formula, functional, remark, "d(ad–Se), shortest, most stable site [Å]", "adatom height at the lowest-energy site, relative to the outermost atom of the clean surface [Å]", q_Bader at the most stable adsorption site [e], Hirshfeld spin moment (absolute value) of the adsorbed atom at its global-minimum adsorption site [μB]
isolated Ni adatom on monolayer WSe2 under 3% biaxial tensile strain, r²SCAN+rVV10, "the adatom is metastable, as it's lower once it enters or rearranges the surface", 2.23, 0.91, 0.22, 0.00
single platinum adatom supported on monolayer PtSe2 in the 1T phase, r²SCAN+rVV10, -, 2.46, 1.30, -0.05, 0.00